{"formula": "AmP", "sg": "Fm-3m", "case": "(110) surface, 11.9 Å film", "xc": "PBEsol", "mean distance to the nearest neighbour [Å]": 2.759, "distance between the film's outermost nuclei [Å]": 9.840, "shortest distance between two atoms [Å]": 2.722}
{"formula": "orthorhombic PbPdO2", "sg": "Imma, #74", "case": "neutral lead-site vacancy (V_Pb), calculated in a cell of 32 atoms", "xc": "r2SCAN", "density of states within about 0.4 eV of the Fermi level [states/eV per atom]": 0.339}
{"formula": "monoclinic Ti3TaS2Te5Se", "sg": "Pm, #6", "xc": "rVV10", "volume [Å³/atom]": 25.8}
{"formula": "LT-TiPtGe", "case": "tellurium atom occupying a germanium lattice site (Te_Ge), Te doping level: 25%", "xc": "TASK", "computed gap between filled and empty levels [eV]": 0.000}
{"formula": "perovskite ZnGeO3", "sg": "Pnma, #62", "case": "silver atom occupying a zinc lattice site (Ag_Zn), 1-in-8 replacement", "xc": "LDA", "net spin moment of the cell [μB]": 1, "largest spin moment on one atom [μB]": 0.422}
{"formula": "cubic MgZrIrIn", "sg": "F-43m, #216", "case": "(110) facet, slab thickness = 9.3 Å", "xc": "HSE06", "computed band gap [eV]": 0.00}
{"formula": "monoclinic InAl3GaBP6", "sg": "Cm, #8", "xc": "r2SCAN", "volume [Å³/atom]": 19.7}
{"formula": "orthorhombic Mg2GeO4", "sg": "Pbam, #55", "case": "(010) facet, slab thickness = 18.0 Å", "xc": "rigid-ion Morse (force field)", "surface energy [J/m2]": 1.59}
{"formula": "Y2AgCu4Ga3", "sg": "P-4m2", "case": "neutral Ga-on-Y antisite, 30-atom cell", "xc": "LDA", "density of states within about 0.4 eV of the Fermi level [states/eV per atom]": 0.497}
{"formula": "Cs2O8IBr", "sg": "I-4m2", "xc": "HSE06", "remark": "doubtful: two programs disagree under PBEsol", "hole mass (harmonic mean over directions) [m_e]": 5.928}
{"formula": "monoclinic Sc6BSe5", "sg": "C2/m, #12", "case": "neutral selenium-site vacancy (V_Se) (site 1 of 3), calculated in a cell of 36 atoms", "xc": "r2SCAN", "mean outward shift of the defect site's first shell of neighbours [Å]": -0.013, "largest shift of a host atom [Å]": 0.042}
{"formula": "TeS2", "sg": "C2", "case": "sheet, 1 layer", "xc": "LDA", "hole mass (harmonic mean over directions) [m_e]": 1.238}
{"formula": "trigonal MgLaNi2Ga2", "sg": "P-3m1, #164", "case": "neutral antisite magnesium on the nickel sublattice (Mg_Ni), 24-atom cell, chemical potentials of the pure elements", "xc": "optPBE-vdW", "remark": "doubtful: it includes the strain energy of another functional's geometry", "formation energy [eV]": 1.20}
{"formula": "rhombohedral CoRh3Te4Br4", "sg": "R3m, #160", "xc": "r2SCAN+rVV10", "computed band gap [eV]": 1.02}
{"formula": "orthorhombic Al7As4Sb3", "sg": "Imm2, #44", "case": "neutral antisite antimony on the arsenic sublattice (Sb_As) (site 1 of 2), calculated in a cell of 70 atoms", "xc": "PBEsol", "mean outward shift of the defect site's first shell of neighbours [Å]": 0.151, "largest shift of a host atom [Å]": 0.168}
{"formula": "tetragonal NiAu3", "sg": "I4/mmm, #139", "case": "palladium atom occupying a gold lattice site (Pd_Au) (site 3 of 3), Pd doping level: 3.33%", "xc": "LDA", "remark": "doubtful", "density of states within about 0.4 eV of the Fermi level [states/eV per atom]": 0.857}